crystal & symmetry & case & method & vacuum work function [eV] \\
\hline
(110)-oriented Ag9Cu surface & P4/mmm, No. 123 & 8.1 Å film & LDA & 4.73 \\